Relaxed structures from a DFT study of N on O's site next to a vacancy of Zn in ZnO (P63mc)

They can include metastable forms and reference structures, such as a clean host or a free molecule. Learned potentials proposed many of the starting structures, and made any amorphous part.

A periodic cell (NO69Zn69, charge -1, net moment 2 μB), relaxed in HSE06:
139
Lattice="0 11.2078 -5.2115 8.0885 -8.4059 -5.2115 -8.0885 -8.4059 -5.2115" pbc="T T T"
O 0.012 -3.721 -13.661
O 0.071 -9.365 -13.591
Zn -3.226 -1.874 -13.066
Zn 0.023 -7.466 -13.038
Zn -1.605 -4.662 -13.048
Zn 1.61 -4.685 -12.998
Zn 0.011 -1.864 -13.014
Zn 3.236 -1.895 -12.995
O 0.07 -13.023 -11.05
O -1.582 -10.273 -11.052
O -3.224 -7.475 -11.072
O -0.004 -7.435 -11.052
O 3.231 -7.316 -11.115
O -1.626 -4.644 -11.068
O -3.228 -1.866 -11.093
O -4.853 0.973 -11.128
O 1.592 -4.641 -11.03
O -0.011 -1.859 -11.036
O 3.233 -1.868 -11.023
O -1.615 0.913 -11.04
O 1.585 0.924 -11.028
O 4.885 0.923 -11.02
Zn -4.85 -0.9 -10.552
Zn 3.235 1.877 -10.514
Zn 0.027 -14.922 -10.424
Zn -1.583 -12.151 -10.423
Zn 1.747 -12.241 -10.398
Zn -1.643 -6.483 -10.43
Zn 1.665 -6.546 -10.41
Zn 3.235 -3.755 -10.423
Zn -3.254 -3.724 -10.447
Zn -0.012 -3.727 -10.41
Zn -1.635 -0.948 -10.405
Zn 1.612 -0.93 -10.413
Zn 4.86 -0.934 -10.415
Zn -6.471 1.847 -10.43
Zn -3.235 1.845 -10.429
Zn -0.008 1.877 -10.42
Zn 6.48 1.875 -10.418
Zn -0.245 -9.148 -10.296
O -4.858 -0.833 -8.616
O -1.6 -12.142 -8.453
O 1.629 -12.149 -8.452
O -3.212 -9.347 -8.485
O -4.85 -6.568 -8.482
O -1.619 -6.527 -8.45
O -6.436 -3.739 -8.459
O -3.253 -3.721 -8.478
O -6.483 1.884 -8.471
O -3.224 1.881 -8.471
O 3.237 1.858 -8.49
O 1.614 4.665 -8.452
O 4.861 4.666 -8.458
O -0.005 -9.337 -8.422
O 1.604 -6.521 -8.428
O 4.869 -6.522 -8.431
O -0.024 -3.734 -8.429
O 3.236 -3.74 -8.438
O 6.496 -3.737 -8.426
O -1.675 -0.951 -8.409
O 1.599 -0.946 -8.428
O 4.873 -0.946 -8.427
O -0.012 1.864 -8.439
O 6.488 1.866 -8.437
O -4.854 4.644 -8.416
O -1.623 4.674 -8.44
O 3.24 -9.339 -8.212
Zn -4.854 -10.259 -7.882
Zn 3.237 -7.488 -7.86
Zn -6.34 -1.851 -7.909
Zn 1.623 0.941 -7.85
Zn 4.852 0.942 -7.852
Zn 3.239 3.721 -7.86
Zn -1.629 -10.296 -7.791
Zn 1.655 -10.268 -7.829
Zn 4.818 -10.283 -7.822
Zn -3.231 -7.481 -7.832
Zn 0.005 -7.438 -7.785
Zn -4.829 -4.707 -7.815
Zn 1.608 -4.66 -7.82
Zn 4.862 -4.663 -7.821
Zn -1.657 -4.649 -7.812
Zn -0.031 -1.868 -7.833
Zn 3.236 -1.871 -7.841
Zn 6.5 -1.87 -7.83
Zn -3.339 -1.81 -7.839
Zn -4.855 0.95 -7.787
Zn -1.637 0.94 -7.832
Zn -3.228 3.72 -7.786
Zn -0.005 3.738 -7.83
Zn -1.611 6.528 -7.784
Zn 1.614 6.53 -7.843
N -4.137 -2.184 -6.054
O -5.494 -2.161 -6.046
O -6.495 -7.506 -5.863
O -3.207 -7.51 -5.862
O -4.844 -4.881 -5.853
O 3.228 -1.878 -5.855
O 1.606 0.927 -5.861
O 3.238 3.721 -5.875
O 1.612 6.531 -5.865
O -0.022 -7.454 -5.82
O 6.493 -7.455 -5.824
O 3.234 -7.431 -5.828
O 4.878 -4.65 -5.836
O -1.688 -4.626 -5.826
O 1.59 -4.65 -5.836
O -0.053 -1.87 -5.844
O -1.621 0.957 -5.846
O -3.211 3.761 -5.817
O 0.011 3.75 -5.847
O -1.598 6.541 -5.805
O -0.001 9.315 -5.824
Zn -4.849 -6.682 -5.176
Zn -1.646 -6.513 -5.204
Zn 1.616 -6.529 -5.221
Zn 4.854 -6.532 -5.226
Zn -3.344 -3.772 -5.155
Zn 3.233 -3.751 -5.229
Zn -0.04 -3.749 -5.206
Zn 1.62 -0.941 -5.247
Zn 4.831 -0.937 -5.248
Zn -3.287 1.855 -5.202
Zn 0.017 1.904 -5.221
Zn 3.234 1.858 -5.243
Zn -1.605 4.671 -5.195
Zn 1.64 4.668 -5.233
Zn 0.02 7.458 -5.177
Zn -1.419 -0.767 -5.093
O 1.593 -0.942 -3.272
O -3.232 -3.767 -3.196
O -0.009 -3.741 -3.235
O 3.236 -3.738 -3.25
O -1.616 -0.939 -3.211
O 0.001 1.87 -3.241
Zn 0.01 -1.892 -2.577
Zn 1.62 0.925 -2.622
Zn -1.624 0.957 -2.579
Zn 0.035 3.744 -2.613

A periodic cell (NO69Zn69, net moment 1 μB), relaxed in HSE06:
139
Lattice="0 11.2078 -5.2115 8.0885 -8.4059 -5.2115 -8.0885 -8.4059 -5.2115" pbc="T T T"
O -0.005 -3.731 -13.683
O 0.001 -9.356 -13.646
Zn 0.046 -7.448 -13.102
Zn 1.629 -4.693 -13.065
Zn -1.617 -4.68 -13.039
Zn -3.243 -1.869 -13.037
Zn 0.003 -1.871 -13.035
Zn 3.247 -1.854 -13.013
O -0.012 -7.486 -11.064
O -1.62 -4.663 -11.059
O 1.622 -4.644 -11.051
O -3.245 -1.863 -11.053
O -0.003 -1.864 -11.055
O -4.63 0.815 -11.138
O -1.617 0.931 -11.056
O -0.012 -13.085 -11.037
O -1.621 -10.28 -11.045
O 1.619 -10.297 -11.037
O -3.243 -7.467 -11.048
O 3.254 -7.495 -11.036
O 3.241 -1.862 -11.038
O 1.61 0.928 -11.049
O 4.831 0.938 -11.037
Zn -1.602 -6.541 -10.451
Zn 1.617 -6.538 -10.499
Zn -0.115 -14.964 -10.431
Zn 1.621 -12.162 -10.413
Zn -1.629 -12.139 -10.419
Zn 0.005 -9.336 -10.437
Zn -3.232 -3.743 -10.429
Zn 0.006 -3.738 -10.436
Zn 3.235 -3.733 -10.421
Zn -4.884 -1.023 -10.376
Zn -1.616 -0.941 -10.429
Zn 1.622 -0.937 -10.423
Zn 4.871 -0.925 -10.423
Zn 6.512 1.84 -10.424
Zn -3.15 1.924 -10.367
Zn 0.012 1.871 -10.427
Zn 3.23 1.868 -10.422
O -3.243 -9.339 -8.451
O -1.62 -6.536 -8.462
O 1.612 -6.538 -8.487
O -3.24 -3.741 -8.452
O -0.005 -3.736 -8.455
O -1.622 -0.936 -8.454
O -1.624 -12.143 -8.438
O 1.621 -12.147 -8.437
O -0.002 -9.345 -8.448
O 3.237 -9.349 -8.437
O -4.863 -6.546 -8.43
O 4.841 -6.534 -8.44
O -6.472 -3.746 -8.432
O 3.234 -3.732 -8.437
O 6.466 -3.74 -8.429
O -4.849 -0.947 -8.434
O 1.615 -0.929 -8.438
O 4.85 -0.934 -8.435
O -3.218 1.874 -8.431
O -0.003 1.87 -8.445
O 3.226 1.872 -8.435
O 6.461 1.87 -8.438
O -4.825 4.689 -8.44
O -1.613 4.677 -8.443
O 1.614 4.67 -8.449
O 4.845 4.672 -8.439
O -6.441 1.88 -8.312
Zn -4.879 -10.266 -7.917
Zn -1.614 -10.273 -7.83
Zn 1.619 -10.276 -7.819
Zn 4.864 -10.267 -7.795
Zn -3.218 -7.471 -7.831
Zn 0.007 -7.469 -7.846
Zn 3.216 -7.474 -7.838
Zn -4.85 -4.661 -7.802
Zn -1.617 -4.671 -7.83
Zn 1.614 -4.682 -7.846
Zn 4.846 -4.672 -7.814
Zn -6.48 -1.866 -7.801
Zn -3.231 -1.874 -7.811
Zn -0.004 -1.873 -7.836
Zn 3.236 -1.867 -7.823
Zn 6.474 -1.861 -7.82
Zn -4.874 0.946 -7.829
Zn -1.613 0.924 -7.811
Zn 1.615 0.938 -7.815
Zn 4.857 0.938 -7.828
Zn -3.224 3.742 -7.789
Zn -0.002 3.739 -7.816
Zn 3.228 3.738 -7.815
Zn 1.6 6.538 -7.819
Zn -1.602 6.551 -7.797
O -3.174 -7.47 -5.851
O 0.006 -7.477 -5.858
O 3.208 -7.476 -5.851
O -1.616 -4.663 -5.853
O 1.612 -4.673 -5.86
O -0.007 -1.867 -5.859
O -0.084 9.289 -5.879
O 6.403 -7.483 -5.845
N -6.451 -7.251 -5.843
O -4.831 -4.67 -5.827
O 4.845 -4.673 -5.831
O -3.234 -1.875 -5.842
O 3.232 -1.867 -5.832
O -1.621 0.93 -5.839
O 1.61 0.943 -5.82
O -3.234 3.731 -5.822
O -0.007 3.734 -5.837
O 3.228 3.741 -5.832
O -1.618 6.519 -5.827
O 1.609 6.52 -5.841
Zn 1.601 -0.942 -5.254
Zn -4.743 -6.535 -5.183
Zn -1.571 -6.512 -5.204
Zn 1.61 -6.534 -5.218
Zn 4.807 -6.544 -5.209
Zn -3.219 -3.726 -5.194
Zn 0.002 -3.731 -5.225
Zn 3.223 -3.745 -5.232
Zn -4.853 -0.944 -5.205
Zn -1.623 -0.939 -5.215
Zn 4.86 -0.929 -5.232
Zn -3.246 1.86 -5.207
Zn -0.025 1.876 -5.228
Zn 3.242 1.877 -5.226
Zn -1.622 4.674 -5.196
Zn 1.602 4.663 -5.2
Zn 0.005 7.521 -5.207
O 0.006 -3.738 -3.26
O -1.621 -0.93 -3.253
O 1.607 -0.925 -3.25
O -3.223 -3.73 -3.223
O 3.224 -3.735 -3.242
O -0.024 1.871 -3.231
Zn 1.589 0.932 -2.765
Zn -0.015 -1.874 -2.555
Zn -1.651 0.916 -2.606
Zn -0.008 3.747 -2.591

A periodic cell (NO69Zn69, charge -2, net moment 1 μB), relaxed in HSE06:
139
Lattice="0 11.2078 -5.2115 8.0885 -8.4059 -5.2115 -8.0885 -8.4059 -5.2115" pbc="T T T"
O 0 -9.362 -13.643
O -0.04 -3.71 -13.606
O 1.618 -6.521 -13.331
Zn 0.01 -7.465 -13.075
Zn 1.618 -4.655 -13.07
Zn -1.637 -4.673 -13.017
Zn -3.265 -1.851 -13.01
Zn -0.018 -1.848 -13.022
Zn 3.254 -1.848 -13.022
O -1.632 -10.28 -11.053
O -3.249 -7.475 -11.074
O -4.689 0.842 -11.112
O 1.618 0.941 -11.056
O -0.033 -13.064 -11.023
O 1.618 -10.299 -11.032
O -0.038 -7.504 -11.032
O 3.274 -7.504 -11.033
O -1.633 -4.682 -11.035
O 1.618 -4.62 -11.026
O -3.237 -1.905 -11.04
O -0.013 -1.849 -11.04
O 3.249 -1.849 -11.04
O -1.589 0.948 -11.045
O 4.825 0.948 -11.045
Zn 1.618 -6.539 -10.57
Zn -0.018 -14.99 -10.386
Zn 1.618 -12.184 -10.42
Zn -1.638 -12.139 -10.409
Zn -0.005 -9.356 -10.426
Zn -1.628 -6.556 -10.426
Zn -3.25 -3.751 -10.408
Zn -0.013 -3.73 -10.443
Zn 3.248 -3.73 -10.443
Zn -4.877 -0.898 -10.422
Zn -1.653 -0.916 -10.441
Zn 1.618 -0.929 -10.443
Zn 4.888 -0.916 -10.441
Zn -3.273 1.872 -10.428
Zn 0.005 1.887 -10.441
Zn 3.231 1.887 -10.441
Zn 6.508 1.872 -10.427
O -3.244 -9.325 -8.471
O -4.85 -6.547 -8.481
O 1.618 -6.543 -8.518
O -0.011 -3.738 -8.456
O 3.247 -3.738 -8.456
O -1.626 -0.937 -8.456
O 1.618 -0.934 -8.462
O 4.861 -0.937 -8.455
O 0.006 1.879 -8.458
O 3.229 1.879 -8.458
O 1.618 4.677 -8.461
O -1.642 -12.126 -8.429
O 1.618 -12.144 -8.432
O -0.007 -9.35 -8.441
O 3.243 -9.35 -8.441
O -1.627 -6.542 -8.443
O 4.863 -6.542 -8.442
O -6.471 -3.757 -8.419
O -3.247 -3.753 -8.43
O 6.483 -3.753 -8.43
O -4.853 -0.956 -8.432
O -3.215 1.876 -8.438
O 6.451 1.876 -8.438
O -4.813 4.696 -8.395
O -1.6 4.681 -8.44
O 4.836 4.681 -8.44
Zn 0.011 -7.466 -7.86
Zn 3.225 -7.466 -7.86
Zn 1.618 -4.687 -7.877
Zn -4.862 0.941 -7.864
Zn -4.881 -10.262 -7.775
Zn -1.649 -10.253 -7.803
Zn 1.618 -10.272 -7.826
Zn 4.885 -10.253 -7.803
Zn -3.255 -7.474 -7.803
Zn -4.859 -4.712 -7.785
Zn -1.622 -4.678 -7.821
Zn 4.858 -4.678 -7.821
Zn -6.471 -1.876 -7.806
Zn -3.24 -1.878 -7.821
Zn -0.006 -1.87 -7.849
Zn 3.242 -1.87 -7.849
Zn 6.476 -1.878 -7.821
Zn -1.614 0.934 -7.838
Zn 1.618 0.936 -7.845
Zn 4.85 0.934 -7.838
Zn -3.216 3.733 -7.806
Zn 0.009 3.743 -7.818
Zn 3.227 3.743 -7.818
Zn -1.588 6.555 -7.798
Zn 1.618 6.55 -7.807
O 0.019 -7.458 -5.868
O 3.217 -7.458 -5.868
N -6.471 -7.235 -5.901
O 1.618 -4.664 -5.888
O -0.001 -1.868 -5.877
O 3.237 -1.867 -5.877
O -1.604 0.93 -5.862
O 1.618 0.93 -5.876
O -0.163 9.248 -5.901
O -3.183 -7.458 -5.829
O 6.418 -7.457 -5.829
O -4.821 -4.66 -5.812
O -1.602 -4.663 -5.844
O 4.838 -4.663 -5.844
O -3.221 -1.875 -5.841
O -3.22 3.723 -5.823
O 0.012 3.727 -5.844
O 3.224 3.727 -5.844
O -1.615 6.501 -5.828
O 1.618 6.508 -5.834
Zn 1.618 -0.938 -5.252
Zn -4.835 -6.585 -5.174
Zn -1.59 -6.528 -5.209
Zn 1.618 -6.516 -5.227
Zn 4.825 -6.528 -5.209
Zn -3.215 -3.734 -5.197
Zn 0.014 -3.725 -5.228
Zn 3.221 -3.725 -5.228
Zn -4.848 -0.95 -5.215
Zn -1.608 -0.931 -5.221
Zn 4.843 -0.931 -5.221
Zn -3.225 1.85 -5.214
Zn 0.007 1.858 -5.223
Zn 3.228 1.858 -5.223
Zn -1.602 4.655 -5.197
Zn 1.618 4.663 -5.185
Zn 0.024 7.508 -5.21
O 0.014 -3.741 -3.265
O 3.222 -3.741 -3.265
O 1.618 -0.956 -3.304
O -1.609 -0.919 -3.259
O -0.003 1.859 -3.269
O -3.211 -3.72 -3.218
Zn 0.028 -1.856 -2.564
Zn -1.598 0.932 -2.591
Zn 1.618 0.86 -2.572
Zn 0.006 3.694 -2.573
